Calculated properties

Crystal  Space group  Case  Theory  Remark  Highest-frequency Γ mode without LO–TO splitting [cm^-1]
AlCu₂BSe₄  I-4  uniaxial strain ε = +3% along [001]  r²SCAN  without LO-TO splitting  531
Ta3Ni2  I4/mmm  -  GGA-PBEsol  without LO-TO splitting  221
K2NiF4-type rubidium tetrafluorozincate  -  -  DFT-LDA  without LO-TO splitting  410
Cu₂Ag  P6₃/mmc  -  optB88-vdW  without LO-TO splitting  230